DFT results

## AlBN₂ (R3m)
r2SCAN results
formation energy: -1.08 eV/atom

## Fe₂PdNi₉ (Cmmm)
PBEsol results
formation energy: -0.04 eV/atom

## Sn3Si5 (R3m)
SevenNet-0 (machine-learned potential) results
formation energy: 0.15 eV/atom

## Al₆PAs₃Sb₂ (Pmm2)
PET-MAD-S 1.6+D3(BJ) (machine-learned potential) results
formation energy: -0.46 eV/atom

## MgSeO (R3)
PBE results
formation energy: -1.31 eV/atom

## HfTaSi₂ (P4/mmm)
PBEsol results
formation energy: -0.33 eV/atom

## PbSiC2 (P3m1)
PBE results
remark: doubtful: it includes the strain energy of another functional's geometry
formation energy: 0.88 eV/atom

## GeBiGa₃Te₇ (P3m1)
r2SCAN+rVV10 results
remark: doubtful: it includes the strain energy of another functional's geometry
formation energy: -0.16 eV/atom

## ZrMoN2 (P-3m1)
PBE results
formation energy: -0.83 eV/atom

## Si₃GeTa₂ (F222)
r2SCAN results
formation energy: 0.30 eV/atom

## MgZnAl₄O₈ (F4̄3m)
PBE results
remark: doubtful: it includes the strain energy of another functional's geometry
formation energy: -2.81 eV/atom

## CaSrSn₂Se₆ (Imm2)
SevenNet-l3i5 (machine-learned potential) results
formation energy: -0.86 eV/atom